VAlB$_{4}$ (P6/mmm) was studied in DFT-r2SCAN, where its volume equals 8.2 Å³/atom.
NdSCl (P2$_{1}$/c) was studied in r2SCAN+rVV10, where its volume equals 26.9 Å³/atom.